Relaxed structures from a DFT study of the gas-phase oxidative addition Rh(C2H4)2(acac) + GeH4 → RhH(C2H4)2(GeH3)(acac); acac: acetylacetonate

They can include metastable forms and fragments. Learned potentials proposed many of the starting structures.

A free molecule (9 C, 1 Ge, 19 H, 2 O and 1 Rh atoms, singlet), relaxed in ωB97X-D3(BJ):
32
pbc="F F F"
Rh -0.091 0.823 0.447
C 0.519 -0.92 1.877
H -0.357 -1.109 2.5
H 0.775 -1.693 1.148
C 1.378 0.107 2.142
H 2.346 0.167 1.64
H 1.229 0.769 2.999
C -1.447 1.399 1.998
H -2.028 0.506 2.247
H -0.902 1.875 2.817
C -1.77 2.123 0.854
H -1.502 3.179 0.764
H -2.584 1.785 0.208
C -2.472 -2.427 -1.393
H -2.211 -3.167 -2.161
H -2.806 -2.946 -0.482
H -3.315 -1.815 -1.748
C -1.318 -1.51 -1.042
O -1.56 -0.658 -0.147
C -0.09 -1.684 -1.732
H -0.067 -2.481 -2.476
C 1.097 -0.951 -1.584
C 2.289 -1.322 -2.44
H 3.146 -1.541 -1.786
H 2.092 -2.185 -3.089
H 2.565 -0.454 -3.058
O 1.325 0.022 -0.793
Ge 1.302 2.742 0.697
H 0.978 3.903 -0.273
H 1.148 3.353 2.118
H 2.798 2.41 0.509
H -0.467 1.697 -0.761
